Simulation summary

Formula, Space group, Case, Theory, E_form [eV]
trigonal Nd₂₈C₂O₄₁, P3̄, "V_Nd×, Nd-rich", r2SCAN meta-GGA, 6.09